Simulation summary

Formula; Symmetry; System; Theory; Remark; Result
rhombohedral ZnNa₂O₂; R3̄m, no. 166; -; SevenNet-0 (machine-learned potential); doubtful: it relaxed to a cell whose proportions differ from the given one's by over 8%; "second-order elastic constant C11 5.45 GPa; second-order elastic constant C12 109.9 GPa; second-order elastic constant C13 0.01 GPa; second-order elastic constant C33 0.09 GPa; second-order elastic constant C44 0.02 GPa"
rhombohedral ZnCuPdLa; R3m, no. 160; -3.6% biaxial strain parallel to (112̄0); HISS; doubtful; ΔE vs. the undeformed cell 22.59 meV per atom